We ran DFT-r2SCAN on Sc3NiCu2 intermetallic (space group Cmmm, No. 65) ((001) in-plane biaxial strain of -1.5%) (remark: doubtful) and found that its energy difference ΔE with respect to the unstrained lattice is 3.127 meV per atom.
We ran DFT-HSE06 on Fe3Si (iron silicide) (space group Fm-3m, No. 225) (-2.4% axial strain along [001] at fixed cross-section) (remark: doubtful) and found that its energy difference ΔE with respect to the unstrained lattice is -25.37 meV per atom and its σ (uniaxial, tension positive) is 4.790 GPa.